| formula | space group | system | method | remark | energy of formation [eV] |
|---|---|---|---|---|---|
| LaMg9Sc2 | C2/m | neutral magnesium vacancy (10-fold site), relative to the pure elements, supercell of 36 atoms | BEEF-vdW | doubtful: it includes the strain energy of another functional's geometry | 0.97 |